Relaxed structures from a DFT study of CF3COOH adsorbed on bare monoclinic HfO2(-111)

They can include metastable forms and reference structures, such as a clean host or a free molecule. Learned potentials proposed many of the starting structures, and made any amorphous part.

A slab (C2F3HHf36O74), relaxed in r2SCAN+rVV10 with the first 36 atoms held:
116
Lattice="11.8704 0 0 -4.9449 11.0328 0 0 0 30" pbc="T T F"
O 7.925 3.174 5
O 2.319 6.852 5
O -3.286 10.529 5
O 10.59 0.415 5.448
O 4.985 4.093 5.448
O -0.62 7.771 5.448
O 4.385 0.5 5.553
O -1.22 4.177 5.553
O 5.045 7.855 5.553
O 8.164 0.628 5.949
Hf 9.442 2.306 5.904
O 2.559 4.306 5.949
Hf 3.837 5.984 5.904
O -3.046 7.983 5.949
Hf -1.768 9.662 5.904
O 1.771 1.988 6.135
O 8.036 5.665 6.135
O 2.431 9.343 6.135
Hf 3.791 2.556 6.16
Hf -1.815 6.234 6.16
Hf 4.451 9.911 6.16
Hf 6.25 0.095 6.445
Hf 0.579 0.316 6.425
Hf 0.645 3.773 6.445
Hf 6.844 3.994 6.425
Hf 6.91 7.45 6.445
Hf 1.239 7.671 6.425
O 5.826 2.099 6.943
O 0.221 5.776 6.943
O 6.486 9.454 6.943
O -0.571 2.208 7.154
O 5.695 5.886 7.154
O 0.089 9.564 7.154
O 8.513 3.061 7.492
O 2.908 6.738 7.492
O -2.697 10.416 7.492
O 3.733 2.906 8.132
O -1.87 6.57 8.127
O 4.399 10.247 8.132
O 6.64 0.178 8.497
O 1.031 3.845 8.5
O 7.297 7.54 8.494
O 0.234 0.269 8.732
O 6.49 3.942 8.731
O 0.887 7.622 8.735
Hf 5.479 2.029 9.029
Hf -0.107 5.704 9.049
Hf 6.143 9.372 9.033
O 4.213 0.433 9.177
O -1.382 4.102 9.223
O 4.867 7.788 9.198
Hf -0.293 2.241 9.277
Hf 5.986 5.927 9.27
Hf 0.379 9.596 9.275
Hf 8.534 3.536 9.486
Hf 2.922 7.197 9.519
Hf -2.665 10.886 9.475
O 9.637 1.667 9.556
O 4.055 5.351 9.585
O -1.565 9.037 9.579
Hf 8.373 0.075 9.741
Hf -2.829 7.43 9.742
Hf 2.764 3.791 9.755
O 8.033 5.512 10.037
O 1.771 1.842 10.058
O 2.429 9.185 10.052
O 7.219 1.918 10.277
O 1.623 5.593 10.273
O -3.984 9.28 10.275
O 4.504 2.876 10.641
O -1.108 6.571 10.627
O 5.191 10.25 10.648
O -0.271 2.63 11.319
O 6.049 6.472 11.257
O 0.418 10.119 11.274
O 8.858 3.547 11.593
O -2.388 10.961 11.598
O 3.213 7.233 11.657
O 8.046 0.003 11.831
O -3.16 7.37 11.842
O 2.41 3.68 11.857
Hf 1.5 1.727 12.239
Hf 7.61 1.991 12.329
Hf 7.67 5.481 12.335
Hf 2.078 9.121 12.33
Hf -3.598 9.374 12.324
Hf 2.023 5.675 12.463
O 0.841 7.475 12.521
Hf 4.493 3.235 12.603
O 6.514 3.791 12.564
Hf -1.141 6.898 12.621
Hf 5.137 10.585 12.618
O 0.241 0.147 12.663
O 0.024 5.102 12.682
Hf -1.271 3.503 12.803
O 6.375 8.856 12.849
O 5.723 1.483 12.892
Hf 5.09 7.156 12.854
Hf -0.506 10.819 12.883
O 4.055 5.237 13.071
O 9.48 1.619 13.236
O -1.74 9.013 13.195
O 3.266 1.679 13.32
O -2.359 5.324 13.304
O 3.944 9.047 13.308
O 0.356 2.598 13.827
O 6.618 6.295 13.762
O 0.997 9.932 13.767
H 0.679 3.092 14.609
O 1.903 5.661 14.572
F -0.709 7.098 15.017
C 0.962 5.469 15.409
O 0.497 4.411 15.797
C 0.31 6.773 15.93
F 1.127 7.806 15.966
F -0.287 6.635 17.096

A slab (C2F3HHf36O74), relaxed in r2SCAN+rVV10 with the first 36 atoms held:
116
Lattice="11.8704 0 0 -4.9449 11.0328 0 0 0 30" pbc="T T F"
O 7.925 3.174 5
O 2.319 6.852 5
O -3.286 10.529 5
O 10.59 0.415 5.448
O 4.985 4.093 5.448
O -0.62 7.771 5.448
O 4.385 0.5 5.553
O -1.22 4.177 5.553
O 5.045 7.855 5.553
O 8.164 0.628 5.949
Hf 9.442 2.306 5.904
O 2.559 4.306 5.949
Hf 3.837 5.984 5.904
O -3.046 7.983 5.949
Hf -1.768 9.662 5.904
O 1.771 1.988 6.135
O 8.036 5.665 6.135
O 2.431 9.343 6.135
Hf 3.791 2.556 6.16
Hf -1.815 6.234 6.16
Hf 4.451 9.911 6.16
Hf 6.25 0.095 6.445
Hf 0.579 0.316 6.425
Hf 0.645 3.773 6.445
Hf 6.844 3.994 6.425
Hf 6.91 7.45 6.445
Hf 1.239 7.671 6.425
O 5.826 2.099 6.943
O 0.221 5.776 6.943
O 6.486 9.454 6.943
O -0.571 2.208 7.154
O 5.695 5.886 7.154
O 0.089 9.564 7.154
O 8.513 3.061 7.492
O 2.908 6.738 7.492
O -2.697 10.416 7.492
O 3.737 2.912 8.132
O -1.872 6.581 8.124
O 4.403 10.252 8.133
O 6.642 0.185 8.496
O 1.031 3.842 8.5
O 7.3 7.541 8.497
O 0.237 0.27 8.731
O 6.49 3.943 8.732
O 0.886 7.626 8.735
Hf 5.479 2.029 9.032
Hf 6.149 9.371 9.033
Hf -0.118 5.71 9.059
O 4.208 0.435 9.154
O -1.388 4.097 9.204
O 4.87 7.792 9.197
Hf -0.293 2.244 9.268
Hf 5.987 5.932 9.275
Hf 0.379 9.599 9.276
Hf 8.531 3.54 9.485
Hf 2.923 7.201 9.511
Hf -2.662 10.884 9.47
O 9.637 1.673 9.558
O 4.059 5.352 9.585
O -1.556 9.038 9.607
Hf 8.376 0.085 9.736
Hf 2.767 3.791 9.75
Hf -2.819 7.419 9.759
O 8.021 5.514 10.048
O 2.436 9.195 10.04
O 1.776 1.841 10.051
O 7.216 1.921 10.286
O 1.636 5.592 10.255
O -3.983 9.282 10.283
O -1.151 6.511 10.626
O 5.204 10.264 10.648
O 4.502 2.869 10.652
O -0.254 2.644 11.307
O 6.032 6.463 11.273
O 0.447 10.209 11.254
O 8.859 3.547 11.592
O 3.244 7.242 11.643
O -2.401 10.976 11.594
O 8.058 0.015 11.834
O 2.403 3.686 11.855
O -3.159 7.378 11.87
Hf 1.51 1.735 12.214
O 0.805 7.514 12.218
Hf 7.61 1.996 12.339
Hf 7.67 5.492 12.343
Hf 2.086 9.122 12.28
Hf -3.598 9.383 12.329
Hf 2 5.71 12.418
Hf 4.487 3.243 12.615
O 6.507 3.799 12.553
Hf 5.139 10.581 12.615
O 0.256 0.164 12.749
O 0.066 5.089 12.685
Hf -1.127 6.925 12.674
Hf -1.275 3.529 12.779
O 6.369 8.857 12.84
Hf 5.075 7.156 12.872
Hf -0.494 10.822 12.878
O 5.738 1.491 12.952
O 3.989 5.23 13.129
O -1.74 9.045 13.188
O 9.497 1.638 13.252
O 3.269 1.679 13.311
O -2.353 5.314 13.303
O 3.942 9.056 13.296
O 0.984 9.858 13.748
O 6.607 6.29 13.773
O 0.347 2.643 13.868
H 0.15 1.96 14.516
O 1.874 6.484 14.457
O -0.3 7.036 14.706
C 0.889 6.986 15.065
C 1.221 7.568 16.458
F 2.415 8.164 16.456
F 0.306 8.445 16.86
F 1.258 6.559 17.349

A slab (C2F3HHf36O74), relaxed in r2SCAN+rVV10 with the first 36 atoms held:
116
Lattice="11.8704 0 0 -4.9449 11.0328 0 0 0 30" pbc="T T F"
O 7.925 3.174 5
O 2.319 6.852 5
O -3.286 10.529 5
O 10.59 0.415 5.448
O 4.985 4.093 5.448
O -0.62 7.771 5.448
O 4.385 0.5 5.553
O -1.22 4.177 5.553
O 5.045 7.855 5.553
O 8.164 0.628 5.949
Hf 9.442 2.306 5.904
O 2.559 4.306 5.949
Hf 3.837 5.984 5.904
O -3.046 7.983 5.949
Hf -1.768 9.662 5.904
O 1.771 1.988 6.135
O 8.036 5.665 6.135
O 2.431 9.343 6.135
Hf 3.791 2.556 6.16
Hf -1.815 6.234 6.16
Hf 4.451 9.911 6.16
Hf 6.25 0.095 6.445
Hf 0.579 0.316 6.425
Hf 0.645 3.773 6.445
Hf 6.844 3.994 6.425
Hf 6.91 7.45 6.445
Hf 1.239 7.671 6.425
O 5.826 2.099 6.943
O 0.221 5.776 6.943
O 6.486 9.454 6.943
O -0.571 2.208 7.154
O 5.695 5.886 7.154
O 0.089 9.564 7.154
O 8.513 3.061 7.492
O 2.908 6.738 7.492
O -2.697 10.416 7.492
O 3.736 2.883 8.132
O -1.868 6.582 8.132
O 4.393 10.262 8.127
O 6.64 0.184 8.499
O 1.033 3.851 8.498
O 7.296 7.529 8.496
O 0.229 0.274 8.729
O 6.491 3.937 8.732
O 0.892 7.622 8.736
Hf 5.489 2.012 9.035
Hf -0.124 5.708 9.03
Hf 6.145 9.389 9.058
O 4.213 0.427 9.204
O -1.394 4.112 9.186
O 4.877 7.781 9.2
Hf -0.297 2.243 9.274
Hf 5.986 5.921 9.267
Hf 0.386 9.603 9.276
Hf 8.53 3.547 9.484
Hf 2.937 7.218 9.497
Hf -2.675 10.852 9.488
O 9.646 1.69 9.592
O 4.033 5.345 9.552
O -1.548 9.022 9.578
Hf 2.779 3.771 9.726
Hf 8.394 0.071 9.763
Hf -2.85 7.449 9.756
O 1.77 1.819 10.05
O 8.03 5.526 10.039
O 2.43 9.196 10.056
O 7.223 1.921 10.293
O 1.612 5.59 10.275
O -3.971 9.277 10.259
O 4.52 2.885 10.649
O -1.095 6.554 10.648
O 5.144 10.237 10.628
O -0.224 2.784 11.296
O 5.978 6.338 11.276
O 0.436 10.112 11.28
O 8.833 3.594 11.598
O 3.223 7.222 11.605
O -2.368 10.926 11.636
O 2.423 3.663 11.816
O -3.19 7.378 11.849
O 8.065 0.019 11.886
Hf 1.498 1.712 12.189
Hf 7.6 2.018 12.341
Hf 7.65 5.495 12.345
Hf 1.999 5.663 12.328
Hf 2.092 9.127 12.343
O 0.18 0.179 12.365
Hf -3.605 9.374 12.427
Hf 4.467 3.228 12.618
O 6.489 3.803 12.639
Hf -1.124 6.912 12.608
O 0.893 7.453 12.608
O 6.312 8.803 12.622
Hf 5.134 10.57 12.683
Hf -1.288 3.517 12.794
Hf 5.056 7.167 12.844
O 5.702 1.487 12.878
O 0.104 5.12 12.888
Hf -0.497 10.803 12.883
O -1.615 8.916 13.132
O 9.473 1.726 13.246
O 3.856 5.253 13.222
O 3.251 1.68 13.311
O -2.339 5.353 13.302
O 3.918 8.987 13.327
O 0.349 2.564 13.821
O 6.59 6.327 13.769
O 1.021 9.943 13.777
O -3.806 9.884 14.553
H 0.304 2.112 14.669
O 5.927 10.602 14.76
C 7.079 10.363 15.167
F 0.636 1.141 16.568
C -4.51 10.825 16.616
F -3.421 10.273 17.132
F 6.332 10.598 17.424
